Computed values

Compound; Symmetry; Functional; Computed band gap [eV]
Ge2Bi2S2Te3; R3m, #160; rev-vdW-DF2; 0.37